Simulation summary

| Formula | Symmetry | Functional | ΔEf [eV atom⁻¹] | lab value |
|---|---|---|---|---|
| tetragonal gold copper indium telluride AuCuIn2Te4 | I-42m | LDA | -0.19 | - |
| Sb2Se3 | P21/m | r2SCAN | -0.24 | Sb2Se3 (Pnma): formation enthalpy = -30.5 kcal/mol, or -0.265 eV/atom (298 K, high-temperature calorimetry) |
| hexagonal Sr-Zn-Ag compound SrZnAg | P-6m2 | LDA | -0.26 | - |
| BaTl2Te4 | Cccm | PBEsol | -0.56 | - |